DFT results

hydroxylated monoclinic ZrO2(-111), with 4.5 bridging OH per nm², surface Zr atom (bonded to 6 O, and to F of the adsorbate; 1.5 Å below the adsorbate-free surface's top heavy atom; one of 2 alike) beside intact adsorbed WF6, coverage 0.75 per nm² by r²SCAN ΔSCF on r²SCAN+rVV10 geometries (remark: its lab check passed, but had no case like this; a bond of the surface opens; less sure for a transition metal in a compound) -> core-level Zr 3d5/2 binding-energy shift (relative to the substrate's own line) 0.21 eV, initial-state part of the Zr 3d5/2 shift (relative to the substrate's own line) 0.07 eV, final-state (screening) part of the Zr 3d5/2 shift (relative to the substrate's own line) 0.14 eV
α-cristobalite SiO2(101) with 4.9 F per nm², Zr atom (in C6H18N3Zr; bonded to 3 N, and to F and O of the surface) of reacted Zr(NMe2)4 (split into C6H18FN3Zr (with F from the slab, on O and Si) and C2H6N (on Si)), coverage 0.61 per nm² by HSE06 ΔSCF on r²SCAN+rVV10 geometries (remark: not checked against measurements; other products may be lower; less sure for a transition metal in a compound) -> core-level Zr 3d5/2 binding-energy shift (relative to Zr bonded to 4 N in gaseous Zr(NMe2)4) 2.33 eV
hydroxylated wurtzite ZnO(10-10) with 3.0 on-top OH, 3.0 μ-OH and 3.0 H2O per square nanometre, Zr atom (in Cl3Zr; bonded to 3 Cl, and to 3 O of the surface) of the adsorbed product of the step O-H* + ZrCl4 → O-ZrCl3* + HCl, adsorbed at an areal density of 0.75/nm² by PBEsol ΔSCF on r²SCAN+rVV10 geometries (remark: not checked against measurements; the product may have lower forms; less sure, as electrons probably drifted into a level that the hole pulls down; less sure for a transition metal in a compound) -> core-level Zr 3d5/2 binding-energy shift (relative to Zr bonded to 4 Cl in gaseous ZrCl4) -2.56 eV